Computed values

crystal; space group; case; method; result
ordered ZrS0.5Se0.5Te; P3m1, No. 156; uniaxial strain ∥ [11-20]: +1.6%, transverse dimensions constant; r²SCAN+D3(BJ); "mean nearest-neighbour distance 2.777 angstrom; minimum first-shell coordination distance d_min of S 2.619 angstrom; largest S–ligand distance in the first coordination shell 2.627 angstrom"
MgTlO6Br; P312, No. 149; in the MgTlO6I lattice; DFT (r2SCAN); "mean nearest-neighbour distance 1.897 angstrom; mean Br-site bond distance (CN = 6) 1.812 angstrom"
CuAgCdGeS2Te2; C2, No. 5; in the CuAgCdSiS2Te2 lattice; DFT (r2SCAN); "mean nearest-neighbour distance 2.419 angstrom; mean Ge-site bond distance (CN = 2) 2.277 angstrom"
V2Rh; Fd-3m, No. 227; in the Fe2Rh lattice; DFT (r2SCAN); "mean nearest-neighbour distance 2.519 angstrom; mean V-site bond distance (CN = 6) 2.382 angstrom"
LaInO3; P63/mmc; -3% uniaxial strain along [11-20], other dimensions held; DFT (r2SCAN); "mean nearest-neighbour distance 2.154 angstrom; minimum first-shell coordination distance d_min of La 2.401 angstrom; largest La–ligand distance in the first coordination shell 2.419 angstrom"
NaHSe; C2, No. 5; in the NaHS lattice; DFT-PBEsol; "mean nearest-neighbour distance 1.923 angstrom; first-shell ⟨d⟩ at the Se site 1.488 angstrom"
ScHOSe; P2_1/m, No. 11; in the YHOSe lattice; DFT (r2SCAN); "mean nearest-neighbour distance 1.739 angstrom; mean Sc-site bond distance (CN = 3) 2.291 angstrom"
GeSi2; I4_1/amd, No. 141; uniaxial strain ∥ [100]: +2%, transverse dimensions constant; DFT (r2SCAN); "mean nearest-neighbour distance 2.386 angstrom; minimum first-shell coordination distance d_min of Si 2.367 angstrom; largest Si–ligand distance in the first coordination shell 2.422 angstrom"
AuAlSe2; P4_2/m, No. 84; in the AgAlSe2 lattice; DFT (r2SCAN); mean nearest-neighbour distance 2.425 angstrom
DyAg3Ga2; P6/mmm, No. 191; in the DyCu3Ga2 lattice; DFT-PBEsol; "mean nearest-neighbour distance 2.574 angstrom; mean Ag-site bond distance (CN = 8) 2.543 angstrom"
Cr3Si-type Ti3Pt; -; +2% biaxial strain in (111), no Poisson relaxation; DFT (r2SCAN); "mean nearest-neighbour distance 2.614 angstrom; minimum first-shell coordination distance d_min of Pt 2.821 angstrom; largest Pt–ligand distance in the first coordination shell 2.869 angstrom"
LuCoH6; R-3m; +2.25% biaxial strain in the (0001) plane, other dimensions held; DFT (r2SCAN); "mean nearest-neighbour distance 1.611 angstrom; minimum first-shell coordination distance d_min of Lu 2.363 angstrom; largest Lu–ligand distance in the first coordination shell 2.363 angstrom"
GaAl2PBi2; Imm2, No. 44; in the GaAl2PSb2 lattice; DFT-PBEsol; "mean nearest-neighbour distance 2.450 angstrom; mean Bi-site bond distance (CN = 4) 2.669 angstrom"
Ga2Te5; I4/m; +2.4% shear strain between [001] and [110]; DFT (r2SCAN); "mean nearest-neighbour distance 2.704 angstrom; minimum first-shell coordination distance d_min of Ga 2.646 angstrom; largest Ga–ligand distance in the first coordination shell 2.655 angstrom"
ordered Ga0.5Al0.5As0.25Sb0.75; R3m, No. 160; in the Ga2Al2PSb3 lattice; DFT (r2SCAN); "mean nearest-neighbour distance 2.566 angstrom; mean As-site bond distance (CN = 4) 2.527 angstrom"
ordered GaTe0.5Se0.5; R-3m, No. 166; under +1.5% shear between [11-20] and [1-100]; DFT-PBEsol; "mean nearest-neighbour distance 2.768 angstrom; minimum first-shell coordination distance d_min of Ga 2.738 angstrom; largest Ga–ligand distance in the first coordination shell 2.879 angstrom"
In2Se; Cmcm, No. 63; in the In2Te lattice; DFT (r2SCAN); "mean nearest-neighbour distance 2.959 angstrom; mean Se-site bond distance (CN = 6) 3.047 angstrom"
ordered InP0.6As0.2Sb0.2; Cm, No. 8; +2.25% biaxial strain in (001), no Poisson relaxation; DFT (r2SCAN); "mean nearest-neighbour distance 2.630 angstrom; minimum first-shell coordination distance d_min of In 2.591 angstrom; largest In–ligand distance in the first coordination shell 2.846 angstrom"
Hf2AlN; P6_3/mmc, No. 194; in the Ti2AlN lattice; DFT (r2SCAN); "mean nearest-neighbour distance 2.289 angstrom; mean Hf-site bond distance (CN = 3) 2.139 angstrom"
Ti6ZnSn; Pm-3, No. 200; in the Ti6ZnGa lattice; DFT (r2SCAN); "mean nearest-neighbour distance 2.542 angstrom; mean Sn-site bond distance (CN = 12) 2.836 angstrom"
BiVO4; I41/amd; on the lattice of YVO4; DFT (r2SCAN); "mean nearest-neighbour distance 1.797 angstrom; mean Bi-site bond distance (CN = 8) 2.379 angstrom"
PdIn2; I4/mcm; +1.6% biaxial strain in the (100) plane, other dimensions held; DFT (r2SCAN); "mean nearest-neighbour distance 2.849 angstrom; minimum first-shell coordination distance d_min of In 2.849 angstrom; largest In–ligand distance in the first coordination shell 3.681 angstrom"
MgHfAu2; Fm-3m; on the lattice of MgHfPd2; DFT (r2SCAN); "mean nearest-neighbour distance 2.800 angstrom; mean Au-site bond distance (CN = 8) 2.800 angstrom"
YPt2In; Fm-3m, No. 225; in the ScPt2In lattice; DFT (r2SCAN); "mean nearest-neighbour distance 2.839 angstrom; mean Y-site bond distance (CN = 8) 2.839 angstrom"